First-principles data

formula  space group  case  functional  remark  result
MgAgAs-type PtTiGe  -  Ir_Ti, site fraction 1/8  DFT-PBEsol  -  net spin moment of the cell 0.987 μB; largest spin moment on one atom 0.310 μB
CrRu2Sn  R-3m  Fe substituting for Cr, 1 in 8  revTPSS  doubtful: the average over energy may be far from the value at the Fermi level itself, and can even change the other way  density of states within about 0.4 eV of the Fermi level 0.332 states/eV per atom
tetragonal CoScC2  P4/nmm  (100) surface plane, 8.3 Å thick layer  HISS  -  work function 3.53 eV
orthorhombic Bi3La7N2  Cmmm  (100) surface plane, 7.7 Å thick layer  DFT-PBEsol  -  density of states within about 0.2 eV of the Fermi level 0.911 states/eV per atom